Simulation summary

## ScCuSi (10-10) (No. 189), outermost layer Cu, subsurface Si and, on the other side, outermost layer ScCuSi, subsurface Cu
r2SCAN meta-GGA results
mean surface energy: 1.90 J/m²
mean tensile surface stress averaged over directions: 0.8 N/m

## SrS3 (Aea2), (011) surface, ending in S over 2 S and, on the other side, ending in Sr over 2 S
r2SCAN+rVV10 results
mean surface energy: 0.71 J/m²
mean tensile surface stress averaged over directions: 0.6 N/m